Computed values

HISS run on Ge-centred dangling bond with O₂Ge back-bonds near the interface of GeO2 on Ge(001), model #2, 1.1 Å into the amorphous GeO2 from interface 1, total charge 0, reaction: Ge• + HCl → Ge-Cl + H (remark: one path at one site in one model; the released atom ends up bonded, not free; may include a change elsewhere in the stack; the start is hardly a minimum; not checked against measurements) finished: initial-state energy, EIS, with the lone neutral dangling bond and HCl in the gas phase as the energy zero = 0.64 eV
optB86b-vdW on r2SCAN geometries run on tungsten (W) (space group Pm-3n), point defect Ga_W, lowest-energy inequivalent site (remark: not checked against measurements) finished: heat of solution of Ga from bulk gallium = 0.60 eV
PBEsol on HSE06 geometries run on monoclinic hafnia (space group P2_1/c), N_O-Y_Hf, S = 1/2 center of charge -1 and roughly C1 symmetry, on the O site coordinated by 4 Hf at 2.20 Å on average (remark: this charge is never the stable one) finished: N↑ − N↓ summed over all Hf atoms = 0.00 electrons, N↑ − N↓ summed over all N atoms = 0.71 electrons, N↑ − N↓ summed over all O atoms = 0.26 electrons, N↑ − N↓ summed over all Y atoms = 0.03 electrons
RPBE ΔSCF on r2SCAN+rVV10 geometries run on Ru(0001) with one hcp-bound O atom per four top-layer Ru atoms (2×2 periodicity), C atom (in C8H20N2Si; bonded to 3 C and N; C-C 1.52 to 1.53 Å, C-N 1.52 Å) of reacted SiH2(NHtBu)2 (split into C8H20N2Si (on O and Ru) and 2 × H (on Ru)), surface coverage 0.57 nm⁻² (remark: not checked against measurements; other products may be lower) finished: core-level C 1s binding-energy shift (relative to C bonded to N and 3 C in gaseous SiH2(NHtBu)2, after adding the adsorbate-free surface's work function) = -0.39 eV